Computed values

r²SCAN+rVV10 gives a free-standing (001) film of 5 cation layers cut from antipolar orthorhombic (Pbca) HfO2 (indexed on a 10.0 × 5.2 × 5.0 Å cell, bare) (remark: not checked against measurements; the k-mesh can miss a band edge) a mean ionization potential (IP) of the top and bottom surfaces of 7.08 eV, a depth of the conduction band minimum below the vacuum level, averaged over both faces of 3.07 eV and a theoretical bandgap energy (counting any surface states) of 4.01 eV.